First-principles data

monoclinic Ba3SrZn2P2Sb2 (space group Pm, #6)
functional: MGGAC
electron effective mass: 0.84 electron masses

monoclinic Cs4AuHCl2 (space group P2/m, #10)
functional: r²SCAN
remark: without LO-TO splitting
highest zone-center phonon: 419 cm⁻¹

monoclinic Sb4SSeTe4 (space group Pm, #6)
functional: rVV10
volume: 31.5 Å³ per atom

La2Zn2PSbO2 (space group P4mm), +3% uniaxial strain along [100]
functional: DFT-LDA
energy relative to the unstrained cell: 6.583 meV/atom
uniaxial stress, positive in tension: 3.733 GPa

cubic strontium metasilicate (space group Pm-3m, #221)
functional: optPBE-vdW
formation energy: -2.93 eV per atom
experiment: SrSiO3 (C2/c): formation enthalpy -1633.9 kJ/mol (298 K)

tetragonal FrGaO2 (space group I-42d, #122)
functional: GGA-PBEsol
formation energy: -1.77 eV per atom

Mn2Ge (space group P63/mmc), -0.5% biaxial strain in the (0001) plane
functional: WC
density of states within about 0.2 eV of the Fermi level: 0.948 states/eV per atom
spin polarisation near the Fermi level: -29.56 %
largest spin moment on one atom: 2.567 μB

tetragonal BaAuIn3 (space group I4mm, #107)
functional: PET-OMat-S (machine-learned potential)
volume: 29.0 Å³ per atom

tetragonal CsNaPdH2 (space group I4mm, #107), +1.5% biaxial strain in the (001) plane
functional: MACE-MPA-0 (machine-learned potential)
energy relative to the unstrained cell: 0.934 meV/atom
mean in-plane stress, positive in tension: 0.427 GPa

orthorhombic strontium bromide iodide (space group Pnma, #62)
functional: GGA-PBEsol
formation energy: -2.13 eV per atom

K3Ta2BiO9 (space group P-3m1), +2.25% biaxial strain in the (0001) plane, other dimensions held
functional: HSE
calculated band gap: 2.56 eV

IrCo3Si4 (space group R3)
functional: GGA-PBEsol
shear modulus (Hill average): 107.0 GPa
Young's modulus (Hill average): 280.6 GPa
elastic constant C11: 383.1 GPa
elastic constant C12: 175.2 GPa
elastic constant C13: 173.7 GPa
elastic constant C33: 426.6 GPa

Mg3Zn3GeO8 (space group C2/m)
functional: r2SCAN+D3(BJ)-ATM
volume: 10.0 Å³ per atom

K2PbHfTe4 (space group P2/m), at 2 GPa
functional: r²SCAN
volume: 33.3 Å³ per atom

Nb4ZnAlC2 (space group P-6m2)
functional: SevenNet-0 (machine-learned potential)
volume: 14.8 Å³ per atom

tetragonal Ru3CdSiGe (space group I4/mmm, #139)
functional: BEEF-vdW
density of states within about 0.4 eV of the Fermi level: 0.696 states/eV per atom

monoclinic Pb5S3Se2 (space group C2/m, #12)
functional: r²SCAN
formation energy: -0.68 eV per atom

InAl3Sb4 (space group I-42m)
functional: GGA-PBEsol
volume: 30.3 Å³ per atom

tetragonal Cs2SrF4 (space group I4/mmm, #139), -0.5% biaxial strain in the (001) plane
functional: BLYP
volume: 25.7 Å³ per atom

TiW5Si4 (space group P4/mmm)
functional: r2SCAN+D3(BJ)-ATM
volume: 14.3 Å³ per atom

orthorhombic HfZr2TiN4 (space group Pmmm, #47)
functional: GGA-PBEsol
calculated band gap: 0.00 eV

InGa5P6 (space group Pmm2)
functional: GGA-PBEsol
hole mass (harmonic mean over directions): 0.230 m_e
shear modulus (Hill average): 48.41 GPa
Young's modulus (Hill average): 121.2 GPa
Poisson's ratio (Hill average): 0.251
Vickers hardness (empirical estimate): 7.310 GPa

aluminum nitride, +0.75% shear strain between [0001] and [1-100]
functional: r²SCAN
lowest optical phonon at the zone centre (negative if imaginary): 249.8 cm⁻¹
mean lattice thermal conductivity at 300 K: 335.1 W/(m K)
lattice thermal conductivity across the c axis at 300 K: 349.2 W/(m K)
lattice thermal conductivity along the c axis at 300 K: 307.0 W/(m K)
mean lattice thermal conductivity at 300 K with a single isotope of each element: 335.5 W/(m K)
experiment: unstrained AlN (P63mc): thermal conductivity 260 W/(m K) (ceramic, >99.8% purity); unstrained AlN (wurtzite, P63mc): thermal conductivity 2.85 W/(cm K) (300 K, highest measured value), thermal conductivity 180 W/(m K) (ceramic)

monoclinic NaAuSrSe2 (space group P2/c, #13)
functional: MACE-MPA-0 (machine-learned potential)
bulk modulus: 31 GPa

GaNbO4 (space group Cmcm)
functional: TASK
calculated smallest direct gap: 4.902 eV

orthorhombic HgP2 (space group Pna21, #33)
functional: HSE
calculated smallest direct gap: 2.086 eV

tetragonal SrAgLaIn (space group P4mm, #99)
functional: PET-MAD-S 1.6 (machine-learned potential)
shear modulus (Hill average): 16.39 GPa
Young's modulus (Hill average): 42.86 GPa
elastic constant C11: 48.05 GPa
elastic constant C12: 25.33 GPa
elastic constant C13: 32.96 GPa
elastic constant C33: 61.48 GPa

monoclinic Ba3SrHf2S8 (space group C2, #5)
functional: HISS
volume: 30.3 Å³ per atom

tetragonal Ag4SSe (space group P4mm, #99)
functional: HSE
electron effective mass: 0.23 electron masses

β-manganese monoboride
functional: HSE
remark: doubtful
lowest optical phonon at the zone centre (negative if imaginary): 210.1 cm⁻¹

trigonal RbLiHgF6 (space group P312, #149), on the lattice of KLiHgF6
functional: GGA-PBEsol
remark: without LO-TO splitting
highest zone-center phonon: 461 cm⁻¹

Zr2Al3 (space group Fdd2)
functional: r²SCAN
phonon-limited resistivity at 300 K: 35.5 μΩ cm